Task: estimate the r2SCAN result for alpha-divanadium pentoxide.
Answer: bulk modulus 65 GPa
Experiment gives it a bulk modulus of 50 GPa.

Task: estimate the r2SCAN result for hexagonal CaNi₄Zn (space group P6̄m2).
Answer: bulk modulus 125 GPa

Task: estimate the r2SCAN result for VFe3Si2 (space group C2/m).
Answer: bulk modulus 231 GPa

Q: What does r2SCAN give for rhombohedral KLuO₂ (space group R3̄m)?
A: The bulk modulus is 96 GPa.

Task: estimate the r2SCAN result for Mg6GaGe2 (space group P-62m).
Answer: bulk modulus 56 GPa

Q: What does r2SCAN give for monoclinic Ca₂BiGaO₆ (space group P2₁/c)?
A: The bulk modulus is 153 GPa.

Q: What does r2SCAN give for monoclinic Y₂Si₄CN₆ (space group P2₁/c)?
A: The bulk modulus is 180 GPa.

Task: estimate the r2SCAN result for μ-Nb₆Fe₇ (space group R3̄m).
Answer: bulk modulus 175 GPa

Task: estimate the r2SCAN result for monoclinic Y₅HfN₄ (space group C2/m).
Answer: bulk modulus 116 GPa

Task: estimate the r2SCAN result for 2H-gallium monoarsenide.
Answer: bulk modulus 72 GPa
Experiment gives GaAs (F-43m) a bulk modulus of 76 GPa (polycrystal, 298 K).

Task: estimate the r2SCAN+U result for monoclinic Li₄Ni₃V₃Sb₂O₁₆ (space group C2/m).
Answer: bulk modulus 121 GPa

Task: estimate the r2SCAN result for Pr3CuSi2 (space group Pnma).
Answer: bulk modulus 67 GPa

Task: estimate the r2SCAN result for tetragonal Pd₅Se₄ (space group I4/m).
Answer: bulk modulus 70 GPa

Task: estimate the r2SCAN+U result for triclinic Ca₈Cr₇SbF₄₀ (space group P1̄).
Answer: bulk modulus 53 GPa

Task: estimate the r2SCAN+rVV10 result for orthorhombic CsAgSe₄ (space group P2₁2₁2₁).
Answer: bulk modulus 18 GPa

Task: estimate the r2SCAN result for orthorhombic Mo₃Ir₅ (space group Amm2).
Answer: bulk modulus 348 GPa

Q: What does r2SCAN give for triclinic ReTeSe (space group P1̄)?
A: The bulk modulus is 35 GPa.

Q: What does r2SCAN give for orthorhombic Ti₆MoRh₅ (space group Cmmm)?
A: The bulk modulus is 204 GPa.

Task: estimate the PBEsol result for CaFe2P2 (space group I4/mmm).
Answer: bulk modulus 113 GPa

Q: What does r2SCAN give for Hf5Sn3C (space group P63/mcm)?
A: The bulk modulus is 130 GPa.

Task: estimate the r2SCAN result for triclinic NaErP₂S₆ (space group P1̄).
Answer: bulk modulus 30 GPa

Q: What does r2SCAN give for triclinic Cd₃Re(H₂PO₃)₈·4H₂O (space group P1)?
A: The bulk modulus is 37 GPa.

Task: estimate the r2SCAN result for tetragonal Th₂SnN₂ (space group I4/mmm).
Answer: bulk modulus 62 GPa

Q: What does r2SCAN give for SrPbTi2O6 (space group Amm2)?
A: The bulk modulus is 105 GPa.

Task: estimate the r2SCAN+U+rVV10 result for Li4Fe3GaO8 (space group R-3m).
Answer: bulk modulus 137 GPa

Task: estimate the r2SCAN result for orthorhombic Ca₂RhCu₂ (space group Immm).
Answer: bulk modulus 70 GPa

Task: estimate the r2SCAN result for tetragonal CdGaBO₄ (space group I4̄).
Answer: bulk modulus 142 GPa

Q: What does r2SCAN give for tetragonal TiMoN₂ (space group P4/mmm)?
A: The bulk modulus is 287 GPa.

Task: estimate the r2SCAN result for orthorhombic CrCo₆Ga₅ (space group Cmmm).
Answer: bulk modulus 183 GPa

Q: What does r2SCAN give for Zr2B (space group P-6m2)?
A: The bulk modulus is 128 GPa.

Task: estimate the r2SCAN+rVV10 result for L12 YIn₃.
Answer: bulk modulus 64 GPa

Task: estimate the r2SCAN+rVV10 result for BiSc3S6 (space group P21/m).
Answer: bulk modulus 79 GPa